Calculated properties

## 3-atom tin cluster supported on bare β-Mo2N(001), energetically best arrangement flat on the substrate
PBEsol results
shortest Sn-Sn distance within the cluster: 3.09 Å
shortest distance to a surface N atom: 2.37 Å
net Bader charge on the cluster: -0.03 e
net Hirshfeld spin moment on the cluster: 0.0 μB
adhesion energy against the free cluster frozen in this shape (positive if bound): 8.29 eV

## a 4-atom Sn cluster on Ti(0001), lowest heaped or upright form
PBEsol results
remark: the program warned about an electronic state; the slab's magnetism may be an artefact
shortest Sn-Sn distance within the cluster: 2.90 Å
shortest distance to a surface Ti atom: 2.59 Å
net Hirshfeld spin moment on the cluster: 0.0 μB
adhesion energy against the free cluster frozen in this shape (positive if bound): 10.07 eV

## a 2-atom Sn cluster on bare θ-TaN(0001), ending in Ta, lowest heaped or upright form
PBEsol results
shortest Sn-Sn distance within the cluster: 2.68 Å
shortest distance to a surface Ta atom: 2.84 Å
net Bader charge on the cluster: -0.27 e
net Hirshfeld spin moment on the cluster: 0.6 μB
adhesion energy against the free cluster frozen in this shape (positive if bound): 4.11 eV

## adsorbed Sn cluster of size n = 5 on W(110), energetically best arrangement flat on the substrate
r²SCAN+rVV10 results
shortest Sn-Sn distance within the cluster: 3.00 Å
shortest distance to a surface W atom: 2.75 Å
net Bader charge on the cluster: -0.01 e
net Hirshfeld spin moment on the cluster: 0.0 μB
adhesion energy against the free cluster frozen in this shape (positive if bound): 14.61 eV

## Sn_3/hydroxylated α-Al2O3(0001) with 15.3 μ-OH per nm², energetically best arrangement flat on the substrate
r²SCAN+rVV10 results
remark: may include a change of the surface itself; the flat form isn't level
shortest Sn-Sn distance within the cluster: 2.86 Å
shortest distance to a surface O atom: 2.36 Å
net Bader charge on the cluster: 0.08 e
net Hirshfeld spin moment on the cluster: 1.7 μB
adhesion energy against the free cluster frozen in this shape (positive if bound): 1.19 eV

## adsorbed Sn cluster of size n = 4 on Mo(110), most stable structure that is 3D or stands on the surface
r²SCAN+rVV10 results
shortest Sn-Sn distance within the cluster: 2.92 Å
shortest distance to a surface Mo atom: 2.69 Å
net Bader charge on the cluster: -0.32 e
net Hirshfeld spin moment on the cluster: 0.0 μB
adhesion energy against the free cluster frozen in this shape (positive if bound): 9.59 eV

## Sn_5 on Ru(0001)-(2×2)-O (0.25 ML, hcp sites), energetically best arrangement flat on the substrate
r²SCAN+rVV10 results
remark: the slab's magnetism may be an artefact
shortest Sn-Sn distance within the cluster: 3.08 Å
shortest distance to a surface Ru atom: 2.66 Å
net Bader charge on the cluster: 1.97 e
net Hirshfeld spin moment on the cluster: 0.0 μB
adhesion energy against the free cluster frozen in this shape (positive if bound): 12.59 eV

## Sn3 cluster adsorbed on Si(111) with 1 ML H (H to top Si atom ratio of 1:1), most stable structure that is 3D or stands on the surface
r²SCAN+rVV10 results
shortest Sn-Sn distance within the cluster: 2.73 Å
shortest distance to a surface H atom: 2.21 Å
net Bader charge on the cluster: 0.18 e
net Hirshfeld spin moment on the cluster: 0.0 μB
adhesion energy against the free cluster frozen in this shape (positive if bound): 0.69 eV

## adsorbed Sn cluster of size n = 2 on Co(0001), energetically best arrangement flat on the substrate
RPBE results
shortest Sn-Sn distance within the cluster: 3.18 Å
shortest distance to a surface Co atom: 2.62 Å
net Bader charge on the cluster: 0.52 e
net Hirshfeld spin moment on the cluster: 0.4 μB
adhesion energy against the free cluster frozen in this shape (positive if bound): 4.91 eV

## Sn_6 cluster supported on a WSe2 monolayer, energetically best arrangement flat on the substrate
r²SCAN+rVV10 results
remark: the flat form isn't level
shortest Sn-Sn distance within the cluster: 2.76 Å
shortest distance to a surface Se atom: 3.03 Å
net Bader charge on the cluster: 0.31 e
net Hirshfeld spin moment on the cluster: 0.0 μB
adhesion energy against the free cluster frozen in this shape (positive if bound): 1.40 eV

## 5-atom tin nucleus on the graphene surface, energetically best arrangement flat on the substrate
r²SCAN+rVV10 results
shortest Sn-Sn distance within the cluster: 2.83 Å
shortest distance to a surface C atom: 3.45 Å
net Bader charge on the cluster: 0.09 e
net Hirshfeld spin moment on the cluster: 1.9 μB
adhesion energy against the free cluster frozen in this shape (positive if bound): 0.76 eV

## adsorbed Sn cluster of size n = 4 on Ta(110), most stable structure that is 3D or stands on the surface
r²SCAN+rVV10 results
shortest Sn-Sn distance within the cluster: 2.92 Å
shortest distance to a surface Ta atom: 2.77 Å
net Bader charge on the cluster: -0.93 e
net Hirshfeld spin moment on the cluster: 0.0 μB
adhesion energy against the free cluster frozen in this shape (positive if bound): 9.36 eV